First-principles data

ordered Sn0.25Si0.75S2 in C2; r2SCAN meta-GGA; average electron effective mass: 0.65 m₀
Ba3Ti2SnO9 in Pmm2, +1.5% uniaxial strain parallel to [010]; DFT (PBEsol); average electron effective mass: 1.30 m₀
Mn6AuInC2 in P4/mmm; DFT (PBE); maximum site-projected spin moment: 2.506 Bohr magnetons
CaSn in Cmcm; DFT (PBE) (remark: doubtful); average vF: 3.866 10⁵ m/s